amorphous InGaZnO4 (cooled at 270 K/ps), O atom (bonded to 1 In and 2 Ga; 2.62 Å from the defect) at interstitial H (charge +1; as a hydroxyl; nearest metals Zn at 2.5 Å, In at 2.8 Å, In at 2.8 Å, Ga at 3.0 Å and In at 3.1 Å); r2SCAN meta-GGA (remark: not checked against measurements; a learned potential made the glass; without the cell's charged background, about 0.2 eV higher per unit of positive charge; with the core hole its sign may differ); initial-state O 1s binding-energy shift (relative to its element's mean in the defect-free film) 0.28 eV; initial-state O 1s binding-energy shift (relative to the same atom without the defect) 0.31 eV